Calculated properties

[DFT-r2SCAN] initially clean Al(100) surface with F at a coverage of 0.8 × 10¹⁴ cm⁻², recoil ejection of Al from the surface, kick along the outward normal to Al, 8 Al-Al and 1 Al-F bonds to the surface, 1.16 Å below the highest atom, 1.27 nm² cell at 0 K (remark: this method missed its lab check on differences between elements' cohesive energies): unrelaxed binding energy of Al (cost of removal as a neutral atom, all atoms fixed) = 4.48 eV
[HSE06 on r2SCAN geometries] reconstructed OH-terminated amorphous Al2O3 surface with 5.4 HCl/nm² added, recoil ejection of AlCl3 from the surface, T = 0 K, supercell area 1.11 nm², outward normal recoil of the whole AlCl3 species, with its Al atom 1.57 Å deeper than the topmost atom and 1 Al–O bond to the surface (remark: not checked against measurements; a learned potential made the glass): rigid separation energy of neutral AlCl3 from the surface (no atoms relaxed) = 4.08 eV
[HSE06 on r2SCAN geometries] α-cristobalite SiO2(101) with 4.9 ≡Si–OH per nm² and 0.6 added HF per nm², recoil ejection of F from the surface, F recoil perpendicular to and away from the surface, site 1.62 Å below the outermost atom, 1 F–Si surface bond, cell area 1.63 nm², 0 K (remark: not checked against measurements): unrelaxed binding energy of F (cost of removal as a neutral atom, all atoms fixed) = 7.01 eV
[r2SCAN+rVV10 on r2SCAN geometries] initially clean Mo(100) surface with Cl at a coverage of 7.6 × 10¹⁴ cm⁻², recoil ejection of Cl from the surface, Cl recoil perpendicular to and away from the surface, outermost site, 2 Cl–Mo surface bonds, cell area 0.79 nm², 0 K (remark: the same calculation in r2SCAN missed its lab check on differences between elements' cohesive energies): unrelaxed binding energy of Cl (cost of removal as a neutral atom, all atoms fixed) = 4.61 eV
[DFT-r2SCAN] initially clean Ru(0001) surface with F at a coverage of 1.3 × 10¹⁴ cm⁻², recoil ejection of F from the surface, F recoil perpendicular to and away from the surface, outermost site, 3 F–Ru surface bonds, cell area 0.76 nm², 0 K (remark: this method missed its lab check on differences between elements' cohesive energies): unrelaxed binding energy of F (cost of removal as a neutral atom, all atoms fixed) = 4.17 eV
[PBEsol on r2SCAN geometries] m-HfO2(-111) bearing 2.3 nm⁻² terminal and 2.3 nm⁻² bridging OH, then with Br substituted for OH at 3.1 nm⁻², recoil ejection of Br from the surface, 1.31 nm² slab at 0 K, Br launched along the outward normal from 0.29 Å below the top atom, 2 bonds to substrate Hf (remark: not checked against measurements): unrelaxed binding energy of Br (cost of removal as a neutral atom, all atoms fixed) = 5.20 eV
[RPBE on r2SCAN geometries] initially clean Cu(111) surface with Cl at a coverage of 18.2 × 10¹⁴ cm⁻², recoil ejection of Cl from the surface, Cl recoil perpendicular to and away from the surface, outermost site, 2 Cl–Cu surface bonds, cell area 0.66 nm², 0 K (remark: the same calculation in r2SCAN missed its lab check on differences between elements' cohesive energies): unrelaxed binding energy of Cl (cost of removal as a neutral atom, all atoms fixed) = 3.27 eV
[RPBE on r2SCAN geometries] Si0.5Ge0.5(100) with Si–Ge dimers carrying OH on the Si and H on the Ge, the Si end alternating from side to side along the row, recoil ejection of GeH from the surface, GeH kicked collectively along the outward normal, 2 Ge–Ge + 1 Ge–Si bonds to the surface, Ge depth 2.09 Å below the top atom, cell area 1.22 nm², 0 K (remark: not checked against measurements): rigid separation energy of neutral GeH from the surface (no atoms relaxed) = 4.90 eV
[r2SCAN+rVV10 on r2SCAN geometries] initially bare cubic TaN(100), then modified (added Cl: 5.2 per nm²), recoil ejection of Cl from the surface, chlorine at the very top of the slab, attached through 1 Cl–Ta bond, recoiling perpendicularly outward, 0 K, 0.77 nm² cell (remark: not checked against measurements; r2SCAN probably overstates the slab's magnetism): unrelaxed binding energy of Cl (cost of removal as a neutral atom, all atoms fixed) = 4.60 eV
[r2SCAN+rVV10 on r2SCAN geometries] rearranged form of bare β-Ga2O3(010), then modified (O replaced by 2 Cl: 0.7 per nm²), recoil ejection of GaCl from the surface, kick along the outward normal to the entire GaCl group with the ligands it shares with neighbours, 3 Ga–O and 1 Cl–Ga surface bonds, Ga 0.93 Å beneath the top atom, cell area 1.37 nm², 0 K (remark: not checked against measurements): rigid separation energy of neutral GaCl from the surface (no atoms relaxed) = 7.96 eV
[DFT-r2SCAN] (100) germanium substrate, originally bare with buckled dimers in a p(2×2) pattern, that has taken up 0.8 × 10¹⁴ O atoms cm⁻², recoil ejection of O from the surface, O recoil perpendicular to and away from the surface, outermost site, 2 O–Ge surface bonds, cell area 1.28 nm², 0 K (remark: this method missed its lab check on differences between elements' cohesive energies): unrelaxed binding energy of O (cost of removal as a neutral atom, all atoms fixed) = 6.13 eV
[PBEsol on r2SCAN geometries] Br-modified (100) Si (2×1 reconstruction, starting termination of one H per dimer atom, 5.1 Br-for-H substitutions per nm²), recoil ejection of SiBr from the surface, surface-normal impulse toward the vacuum on all of SiBr, linked to the slab by 3 Si–Si bonds, its Si located 2.08 Å below the uppermost atom, 1.18 nm² cell at 0 K (remark: the same calculation in r2SCAN missed its lab check on differences between elements' cohesive energies): rigid separation energy of neutral SiBr from the surface (no atoms relaxed) = 6.17 eV
[DFT-r2SCAN] AlN(0001) with NH2 on three in four of the top Al atoms and NH3 on the rest, recoil ejection of NH2 from the surface, T = 0 K, supercell area 1.00 nm², outward normal recoil of the whole NH2 species, with its N atom 0.57 Å deeper than the topmost atom and 1 N–Al bond to the surface (remark: not checked against measurements): rigid separation energy of neutral NH2 from the surface (no atoms relaxed) = 4.54 eV
[r2SCAN+rVV10 on r2SCAN geometries] monoclinic ZrO2(-111), starting from the bare surface, with 2 Cl put in place of O at 0.8 per nm², recoil ejection of Cl from the surface, 1.33 nm² slab at 0 K, Cl launched along the outward normal from 0.16 Å below the top atom, 2 bonds to substrate Zr (remark: not checked against measurements): unrelaxed binding energy of Cl (cost of removal as a neutral atom, all atoms fixed) = 5.62 eV
[PBEsol on r2SCAN geometries] bare In0.5Ga0.5As(110), recoil ejection of Ga from the surface, kick 25° from the outward normal at a random open azimuth to the Ga atom, which has 3 Ga-As bonds to the surface and lies 0.84 Å below the highest atom, 1.46 nm² cell at 0 K (remark: not checked against measurements): unrelaxed binding energy of Ga (cost of removal as a neutral atom, all atoms fixed) = 6.08 eV